* clean (101)-oriented anatase-type TiO$_2$ surface, Cl atom (bonded to Hf, and to Ti of the surface; one of 3 alike) of intact adsorbed HfCl4, θ = 0.86 nm⁻²: PBEsol ΔSCF on r2SCAN+rVV10 geometries (remark: its lab check passed, but had no case like this) core-level Cl 2p3/2 binding energy (from the vacuum level of the adsorbate-free surface, calibrated to one measured line) 203.86 eV
* amorphous Ta$_2$O$_5$ bearing 4.7 OH groups per square nanometer, Cl atom (no bond to the surface; accepting 3 H bonds from O) of reacted SiCl4 (split into Cl3Si (on O) and Cl (with no bond to the surface)), θ = 0.79 nm⁻²: r2SCAN ΔSCF on r2SCAN+rVV10 geometries (remark: its lab check passed, but had no case like this; one small patch, and a learned potential made the glass; the surface is metastable, as it has a lower form; other products may be lower) core-level Cl 2p3/2 binding energy (from the vacuum level of the adsorbate-free surface, calibrated to one measured line) 201.56 eV
* pristine Ta(110), Cl atom (bonded to 3 Ta of the surface) of reacted ClF3 (split into Cl (on Ta) and 3 × F (on Ta)), θ = 0.81 nm⁻²: RPBE ΔSCF on r2SCAN+rVV10 geometries (remark: its lab check passed, but had no case like this; other products may be lower) core-level Cl 2p3/2 binding energy (from the Fermi level, calibrated to one measured line) 199.70 eV
* clean (10-10) surface of β-Si$_3$N$_4$, Cl atom (in Cl2Zr; bonded to Zr, and to Si of the surface) of reacted ZrCl4 (split into Cl2Zr (on N and Si) and 2 × Cl (on Si)), θ = 0.76 nm⁻²: PBEsol ΔSCF on r2SCAN+rVV10 geometries (remark: its lab check passed, but had no case like this; other products may be lower) core-level Cl 2p3/2 binding energy (from the vacuum level of the adsorbate-free surface, calibrated to one measured line) 206.45 eV
* uncovered, distorted (100) face of TaN in its cubic phase, Cl atom (in Cl2Ga; bonded to Ga, and to Ta of the surface; one of 2 alike) of reacted GaCl3 (split into Cl2Ga (on Ta) and Cl (on Ta)), θ = 0.65 nm⁻²: PBEsol ΔSCF on r2SCAN+rVV10 geometries (remark: its lab check passed, but had no case like this; the thin slab distorts; the surface is metastable, as it has a lower form; the slab is probably too thin, so it may be 0.4 eV off; other products may be lower) core-level Cl 2p3/2 binding energy (from the Fermi level, calibrated to one measured line) 199.00 eV
* hydroxylated α-Al2O3(0001), with 5.1 terminal OH and 5.1 bridging OH per nm², Cl atom (bonded to Hf; accepting an H bond from O; one of 2 alike) of intact adsorbed HfCl4, coverage 0.73 per nm²: HSE06 ΔSCF on r2SCAN+rVV10 geometries (remark: its lab check passed, but had no case like this; a bond of the surface opens) core-level Cl 2p3/2 binding energy (from the vacuum level of the adsorbate-free surface, calibrated to one measured line) 204.89 eV
* amorphous HfO$_2$ bearing 6.7 OH groups per square nanometer, Cl atom (in Cl5W; bonded to W; Cl-W 2.34 Å) of reacted WCl6 (split into Cl5W (on Hf and O) and Cl (on Hf)), θ = 0.84 nm⁻²: r2SCAN ΔSCF on r2SCAN+rVV10 geometries (remark: its lab check passed, but had no case like this; one small patch, and a learned potential made the glass; other products may be lower; less sure, as electrons probably drifted into a level that the hole pulls down) core-level Cl 2p3/2 binding energy (from the vacuum level of the adsorbate-free surface, calibrated to one measured line) 203.33 eV
* Si0.5Ge0.5(100)-(2×1), with one Cl on each dimer atom, Cl atom (in Cl2MoO2; bonded to Mo; one of 2 alike) of reacted MoO2Cl2 (turned into Cl3MoO2 (with Cl from the slab, on Si)), coverage 0.82 per nm²: PBEsol ΔSCF on r2SCAN+rVV10 geometries (remark: its lab check passed, but had no case like this; one random arrangement of the alloy; other products may be lower; less sure, as electrons probably drifted into a level that the hole pulls down) core-level Cl 2p3/2 binding energy (from the vacuum level of the adsorbate-free surface, calibrated to one measured line) 203.75 eV
* pristine Ir(111), Cl atom (in Cl3W; bonded to W, and to Ir of the surface; one of 2 alike) of the adsorbed product of the step WCl4* → WCl3* + Cl* (earlier: WCl5 dissociates at its bond to Cl), θ = 0.98 nm⁻²: PBEsol ΔSCF on r2SCAN+rVV10 geometries (remark: its lab check passed, but had no case like this; the product may have lower forms) core-level Cl 2p3/2 binding energy (from the Fermi level, calibrated to one measured line) 198.85 eV
* CoSi$_2$(111) without adsorbates, its outer trilayer consisting of one Co plane between two Si planes, Cl atom (in Cl5W; bonded to W; Cl-W 2.37 Å) of reacted WCl6 (split into Cl5W (on Co and Si) and Cl (on Si)), θ = 0.91 nm⁻²: PBEsol ΔSCF on r2SCAN+rVV10 geometries (remark: its lab check passed, but had no case like this; other products may be lower; a charge-transfer final state, so the main line may lie higher) core-level Cl 2p3/2 binding energy (from the Fermi level, calibrated to one measured line) 197.44 eV